crystal & case & theory & remark & polar displacement ratio u$_{mid}$/u$_{bulk}$ (mid-film component along u$_{bulk}$) [%] & mid-film cation–anion polar displacement (in-plane magnitude) [Å] & mid-film polar displacement δ$_z$ (cations relative to anions, z toward the positive face) [Å] \\
\hline
vacuum-separated Hf$_{0.5}$Zr$_{0.5}$O$_2$ (001) slab containing 6 cation planes and constructed from the non-centrosymmetric orthorhombic structure (space group Pca2_1) & polar axis c, Hf and Zr in alternate planes, 1×2 cell, with 1 × (OH⁻ added on the positive face and H⁺ added on the negative face) per 53 Å² cell & r2SCAN+rVV10 & not checked against measurements & 58 & 0.013 & 0.169 \\
vacuum-separated HfO$_2$ (101) slab containing 7 cation planes and constructed from the non-centrosymmetric orthorhombic structure (space group Pca2_1) & polar axis c, bare & r2SCAN+rVV10 & not checked against measurements; it may have no barrier to the lower form; only metastable & 56 & 0.160 & 0.071 \\
vacuum-separated ZrO$_2$ (101) slab containing 8 cation planes and constructed from the non-centrosymmetric orthorhombic structure (space group Pca2_1) & polar axis c, with 3 HCl taken up on each face per 37 Å² cell & r2SCAN+rVV10 & not checked against measurements; it may have no barrier to the lower form; only metastable & 37 & 0.107 & 0.047 \\